Computed values

GeSi2O6 [C2], under biaxial strain of -4.5% in the (001) plane by DFT-PBEsol => effective mass of electrons 0.51 m_e
HfZr3O8 [Pmm2], under biaxial strain of +2.4% in the (100) plane by DFT-r2SCAN => effective mass of electrons 0.92 m_e
ZnSiN2 [R-3m] by PBE+D3(BJ) => effective mass of electrons 0.43 m_e
TaNb2VO10 [Pm] by DFT-PBEsol (remark: doubtful) => effective mass of electrons 2.15 m_e
AgTaO3 [R-3c], +1.5% strain applied along the [0001] axis by DFT (LDA) => effective mass of electrons 0.45 m_e
WMo3S8 [Pmm2] by GLLB-SC (remark: doubtful) => effective mass of electrons 0.75 m_e
HfSiC2 [P3m1] by rev-vdW-DF2 => effective mass of electrons 0.58 m_e
high quartz (SiO2), under biaxial strain of +1% in the (0001) plane by GLLB-SC => effective mass of electrons 0.56 m_e [measured: SiO2 (amorphous): electron mass = 0.5 m_e (film, tunnelling effective mass, thermally grown thin oxide, Fowler-Nordheim tunnelling)]
NaLiAl2O4 [C2/m] by DFT-r2SCAN => effective mass of electrons 0.45 m_e
SnSi4C5 [I-4] by GLLB-SC (remark: doubtful) => effective mass of electrons 0.33 m_e
HfZrSi2O8 [P2] by LAK => effective mass of electrons 1.64 m_e
La2LuTaO7 [Cmmm] by SCAN => effective mass of electrons 0.56 m_e
Pb4Sn2S4TeSe [Amm2], under biaxial strain of -0.5% in the (001) plane by DFT-PBE => effective mass of electrons 0.51 m_e
Sr2TiN2I2 [I4/mmm], at 10 GPa by DFT (LDA) (remark: doubtful: the gap is so narrow that the bands may be inverted) => effective mass of electrons 0.49 m_e
SnSiS4 [P2] by PBE+D3(BJ) (remark: doubtful) => effective mass of electrons 0.68 m_e
HfZrGe2O8 [P422] by DFT-PBEsol => effective mass of electrons 1.23 m_e